Computed values

| Crystal | Case | Method | Remark | QCC C_Q for Zn-67 [MHz] | Quadrupolar asymmetry parameter η_Q |
|---|---|---|---|---|---|
| InGaZnO4 (amorphous, quench rate = 270 K/ps) | Zn atom (bonded to 5 O; 3.94 Å from the defect) at an O vacancy holding two H (charge +2; as one H on metal and a hydroxyl; the missing O was bonded to 2 Ga and 1 Zn; nearest metals Ga at 1.8 Å, Zn at 1.9 Å, Ga at 2.4 Å, In at 2.8 Å and Zn at 3.6 Å) | r2SCAN | such values missed their lab check; a learned potential made the glass; includes a lasting rearrangement of the glass | -19.9 | 0.42 |